Computed values

When RbCuAg₂Se₂ (C2/m, #12) is calculated with r2SCAN, the E_form is -0.51 eV atom⁻¹.
When Rb₂GeSe₂O₈ (R-3m, #166) is calculated with r2SCAN, the E_form is -1.18 eV atom⁻¹.
We ran PBEsol on Nb₆Mo₅Pt (Immm, #71) and found that its E_form is -0.21 eV atom⁻¹.
When YScTe4 (C2/c) is calculated with r2SCAN, the E_form is -1.25 eV atom⁻¹.
When K₂CuCoH₆ (P-3m1, #164) is calculated with HSE06, the E_form is -0.24 eV atom⁻¹.
When InB₃AsSb₃ (Pmm2, #25) is calculated with PET-MAD-S 1.6 (machine-learned potential), the E_form is 0.28 eV atom⁻¹.
When Hf2Ti2NbN5 (R-3m) is calculated with GAM (remark: doubtful: it includes the strain energy of another functional's geometry), the E_form is -0.88 eV atom⁻¹.
We ran SevenNet-0 (machine-learned potential) on tantalum dioxide (TaO₂) (P-3m1, #164) (remark: doubtful: it includes the strain energy of another functional's geometry) and found that its E_form is -2.37 eV atom⁻¹.
When Ba₂Au₆AlTl₅ (Pm, #6) is calculated with r2SCAN, the E_form is -0.41 eV atom⁻¹.
When As₂SeOBr₂ (Pm, #6) is calculated with r²SCAN+rVV10, the E_form is -0.58 eV atom⁻¹.
We ran r2SCAN on Ag₂Cu₅ (I4/mmm, #139) (Immm starting geometry) and found that its E_form is 0.06 eV atom⁻¹.
When ordered In₀.₅Ga₁.₅Sb₁.₅As₃.₅ (R3m, #160) is calculated with PET-MAD-S 1.6 (machine-learned potential), the E_form is -0.08 eV atom⁻¹.
We ran PBEsol on CdCo₃O₄ (R-3m, #166) and found that its E_form is -0.55 eV atom⁻¹.
We ran PBEsol on Ti3B2O (C2/m) and found that its E_form is -1.29 eV atom⁻¹.
When C₂H₃P₅O₂ (P2₁2₁2₁, #19) is calculated with optB86b-vdW (remark: doubtful: it includes the strain energy of another functional's geometry), the E_form is -0.19 eV atom⁻¹.
We ran PET-OMat-S (machine-learned potential) on Sr₆SbP₅ (P31m, #157) and found that its E_form is -1.01 eV atom⁻¹.
When bismuth iridate pyrochlore is calculated with mBEEF (remark: doubtful: it includes the strain energy of another functional's geometry), the E_form is -1.04 eV atom⁻¹.
We ran SG4 on BaPdZn3 (Pm-3m) and found that its E_form is -0.24 eV atom⁻¹.
We ran LDA on GeV2C2Sn (I-4m2) (remark: doubtful: it includes the strain energy of another functional's geometry) and found that its E_form is 0.78 eV atom⁻¹.
We ran PET-OMat-S (machine-learned potential) on ordered CdSn₀.₅Ge₀.₅PBi (C2, #5) and found that its E_form is 0.06 eV atom⁻¹.
When NiRuAl₃ (Cmcm, #63) is calculated with r²SCAN+rVV10, the E_form is -0.58 eV atom⁻¹.
When CoMn₂TiO₆ (R3, #146) is calculated with r2SCAN, the E_form is -2.27 eV atom⁻¹.
We ran SevenNet-l3i5+D3(BJ) (machine-learned potential) on C₆H₁₄N₄O₄S₂ (P-1, #2) (remark: doubtful: it relaxed to a cell whose proportions differ from the given one's by over 8%) and found that its E_form is -0.45 eV atom⁻¹.
We ran SevenNet-l3i5 (machine-learned potential) on ScV2 (P6/mmm) and found that its E_form is 0.30 eV atom⁻¹.
When ordered Cd₀.₂₅Zn₀.₇₅Te (P-4m2, #115) is calculated with r2SCAN, the E_form is -0.55 eV atom⁻¹.
We ran OFR2 on La₂CAt₂ (P-3m1, #164) (remark: doubtful: it includes the strain energy of another functional's geometry) and found that its E_form is -1.05 eV atom⁻¹.
When KAuCdSe₂ (P2/c, #13) is calculated with r²SCAN+rVV10 (remark: doubtful: it includes the strain energy of another functional's geometry), the E_form is -0.77 eV atom⁻¹.
We ran PBEsol on GaAl₂P₃ (P3m1, #156) and found that its E_form is -0.52 eV atom⁻¹.
When MgHg₅Te₆ (R32, #155) is calculated with PBEsol, the E_form is -0.16 eV atom⁻¹.
We ran r²SCAN+D3(BJ)-ATM on In₄SnTe₄ (Pa-3, #205) and found that its E_form is -0.38 eV atom⁻¹.
We ran PBEsol on NbAu₂Zn (Fm-3m, #225) and found that its E_form is -0.08 eV atom⁻¹.
When ordered Ba₀.₅Sr₀.₅Al₂O₂Se₂ (C222, #21) is calculated with MACE-MPA-0 (machine-learned potential), the E_form is -2.01 eV atom⁻¹.